SrAlInSnO6 in R3, rhombohedral was studied in PBEsol, where its static dielectric constant equals 9.7. Within PBEsol, Sr2ScBiO6 in R-3, rhombohedral is found to have a static dielectric constant of 52.3. MgZn4Te5 in I-4m2 was studied in r²SCAN, where its static dielectric constant equals 9.8. Ca4PCl5 in C2/m, monoclinic (under uniaxial strain of +1% in the [100] direction) was studied in r²SCAN, where its static dielectric constant equals 7.1. Within r²SCAN, NaAgYInI6 in R3, rhombohedral is found to have a static dielectric constant of 11.9. Within r²SCAN, Mg2Cd3S5 in R3m (+0.75% biaxial strain in the (0001) plane) is found to have a static dielectric constant of 7.9. Within PBEsol, Al2AsSb in P-4m2 (remark: doubtful) is found to have a static dielectric constant of 13.0. thortveitite-type Sc2Si2O7 ((100)-plane biaxial strain: -1.5%) was studied in r²SCAN+D3(BJ)-ATM, where its static dielectric constant equals 9.6. Within r²SCAN, ScAlPAs in R3m, rhombohedral ((11-20)-plane biaxial strain: -1%) is found to have a static dielectric constant of 11.3. MgZn7O8 in P3m1, trigonal ((0001)-plane biaxial strain: -1.5%) was studied in PBEsol (remark: doubtful), where its static dielectric constant equals 9.2. Within r²SCAN, MgB2C2 in Pnnm, orthorhombic is found to have a static dielectric constant of 12.0. Within r²SCAN, BeZn3S3Se in R3m, rhombohedral is found to have a static dielectric constant of 8.6. Within GAM, KAg3HfSe4 in P-43m, cubic is found to have a static dielectric constant of 6.5. Within SG4, Li2Mg2InGaO6 in C2, monoclinic is found to have a static dielectric constant of 15.7. Within PBEsol, SrZnCdF6 in P312, trigonal ((0001)-plane biaxial strain: -1%) is found to have a static dielectric constant of 8.1. SrCu2O2 in I41/amd, tetragonal was studied in r²SCAN, where its static dielectric constant equals 13.6.